Computed values

Formula, Symmetry, Theory, Formation enthalpy [eV per atom]
orthorhombic CuSn5, Cmmm, PET-OMat-S (machine-learned potential), 0.09